Calculated properties

## bixbyite In2O3 in Ia-3, no. 206, complex formed by the O self-interstitial and Si on the In site, 0 charge state, spin-1/2, at the In site with 6 O neighbors at an average distance of 2.19 Å, near-C1 symmetry
DFT-HSE06 results
remark: this charge is never the stable one
net spin on all the In atoms: -0.02 electrons
net spin on all the O atoms: 1.01 electrons
net spin on all the Si atoms: 0.01 electrons

## c-Si, In-vacancy complex, charge state 0, total spin 1/2, point group close to C2h
PBEsol on HSE06 geometries results
remark: sensitive to the k-mesh
net spin on all the In atoms: 0.01 electrons
net spin on all the Si atoms: 0.99 electrons